Computed values

Task: estimate the PBE+D3(BJ) result for K4Sb3 (potassium antimonide) (Cmcm, no. 63).
Answer: near-Fermi-level density of states (DOS, window half-width ≈ 0.4 eV) 0.339 states/eV per atom